First-principles data

crystal, case, method, remark, result
cleavage of the Si-O bond in the hydrogen silsesquioxane model cluster SiH2(OH)-OSiH3 by aqueous OH⁻, "1 M etchant, 3 more waters treated explicitly, associative channel", LC-ωPBE-D3(BJ)/SMD//B3LYP-D4, this method missed its lab check; the change with temperature is unreliable, common logarithm of the transition-state theory (TST) rate per bond per second in 1 molar etchant at 80 °C 5.4
"dried amorphous SiO2, with strained, exposed Si and 1.4 free OH per nm²", "reaction MoCl5 → MoCl4* + Cl* at a full inhibitor layer of aniline (bound by aniline → C6H6N* + H*; 1.4 per nm²), less one molecule per cell,, 1.45 nm² cell, gas at 10 Pa", transition-state theory on optB88-vdW//r2SCAN+rVV10, not checked against measurements; one patch of a glass that a learned potential made; the slab has a lower form; with estimated vibrations, "log10(r_fwd / s⁻¹) per site at 400 °C, reverse reaction neglected 4.1"
amorphous In-Ga-Zn oxide (In:Ga:Zn = 1:4:1), "In atom (bonded to 5 O at 2.04 to 2.39 Å), defect-free, quenched sample 1", HSE06 on r2SCAN geometries, "such values missed their lab check, which had only other elements; a learned potential made the glass", indium-115 quadrupolar coupling C_Q -235 MHz
COOH* on Si-terminated C54-TiSi2(111), -, optB88-vdW//rev-vdW-DF2, the same calculation in rev-vdW-DF2 missed its lab check, E_f [H2O(g)/CH4(g)/H2(g) reference] 1.64 eV
"hydroxylated wurtzite ZnO(0001), with 5.6 bridging OH per nm²", "band of the bend of OH bonded to Mo and Zn (the lower in wavenumber of 2 such; one mode per cell) at the reacting site after the step O-H* + MoO2Cl2 → O-MoO2Cl* + HCl, 1.1 nm² cell", rev-vdW-DF2, such values missed their lab check in r2SCAN+rVV10; the slab has an unscreened polarization field; the product may have lower forms, harmonic normal-mode frequency 504 cm-1
interstitial hydrogen in amorphous gallium zinc oxide (Ga:Zn = 2:1), "realization no. 8 of the 168-atom cell, electron chemical potential at the CBM, atomic reference ½H2", DD-PBE0, a learned potential made the glass; not checked against measurements, "formation energy at the most stable site in charge state +1 0.32 eV; defect formation energy at the lowest-energy site (q = -1, only the hydride counted for q = -1) -0.54 eV"
gas-phase reaction WO2Br → WOBr + O, -, ωB97M-V//PBE0-D3(BJ), not checked against measurements, molar enthalpy of reaction at 298 K 666.6 kJ mol⁻¹
wurtzite AlN with Y on 50% of the cation sites, "stress-free, one quasi-random Al24Y24N48 cell, uniform polarization reversal through the layered hexagonal structure", DFT-r2SCAN, the same calculation in r2SCAN+rVV10 missed its lab check; real films switch at far lower fields, "intrinsic coercive field for forward switching, from the steepest slope of the energy path 15.3 MV/cm; ideal coercive field from the steepest point of the switching energy profile, backward 16.7 MV/cm"
"atomic N adsorbed on hydroxylated monoclinic HfO2(-111), with 2.3 terminal OH and 2.3 bridging OH per nm²", at an adsorbate coverage of 0.76 per square nanometre, RPBE-D3//r2SCAN+rVV10, not checked against measurements; a bond of the surface opens, adsorption energy E_ads (negative = exothermic) -1.80 eV; adsorption energy referenced to half a gas-phase N2 molecule 3.26 eV
gaseous Ir(NH2)3, name: triamidoiridium, ωB97X-D3(BJ), -, Hirshfeld charge on Ir 0.16 e; q_Hirshfeld per amido ligand -0.05 e
oxygen-deficient Pb-doped rutile TiO2 (1 Ti-site Pb and 1 O vacancy in 12 f.u.), "lowest arrangement found, stress-free, space group Pm, the ideal rutile cell's axes a ≤ b, single domain at 0 K and fixed strain", DFT (LDA), "the same calculation in r2SCAN+rVV10 missed its lab check; the rutile cell is partly reconstructed; the rutile cell can't hold a distortion that may lower it; the cell is polar, so this may be a frozen ferroelectric's response; undoped rutile TiO2 comes out much too soft", "smallest principal static dielectric constant εs,min 79.3; middle eigenvalue of ε_static 90.2; maximum static dielectric eigenvalue ε_max 275"
polar Pca2₁ ZrO2 containing Be on 3.12% of cation sites together with compensating O-site vacancies on 1.56% of O sites, "(001) film, biaxial strain ε = -2%, one quasi-random cation arrangement in a Zr31BeO63 cell", DFT-r2SCAN, not checked against measurements, unit-cell edge length a 5.180 Å; lattice parameter b 4.987 Å; c-axis length 5.156 Å